Computed values

r2SCAN+U gives NiVO4 (nickel vanadium oxide) [C2/m, monoclinic] a shear modulus of 56 GPa and a Young's modulus of 147 GPa.

r2SCAN+U predicts that CuAu2RuO4 (copper gold ruthenium oxide) [P2/m, monoclinic] has a shear modulus of 37 GPa and a Young's modulus of 101 GPa.

r2SCAN+rVV10 predicts that CuSn2Sb3 (copper tin antimonide) [Cc, monoclinic] has a shear modulus of 24 GPa and a Young's modulus of 63 GPa.

r2SCAN+rVV10 gives Ca5CrN5 (calcium chromium nitride) [C2/m, monoclinic] a shear modulus of 34 GPa and a Young's modulus of 86 GPa.